Simulation summary

Q: What does r2SCAN give for barium rhenium hydride (BaReH₉) (Cmcm, No. 63)?
A: The hole mass (along b) is 0.76 m_e, the hole mass (along c) is 1.5 m_e and the hole mass (along a) is 1.7 m_e.

Task: estimate the r2SCAN+rVV10 result for Cs₄HfSe₄ (I-42m, No. 121).
Answer: hole mass (in the ab plane) 4.0 m_e and hole mass (along c) 2.1 m_e

Task: estimate the r2SCAN result for KCuSe (P63/mmc).
Answer: hole mass (in the ab plane) 0.34 m_e and hole mass (along c) 10 m_e

Q: What does r2SCAN+rVV10 give for Tl5NpS5 (P-1)?
A: The hole mass (at 12° from the normal to the bc plane) is 0.72 m_e, the hole mass (at 10° from [011]) is 2.5 m_e and the hole mass (at 11° from [01−1]) is 3.3 m_e.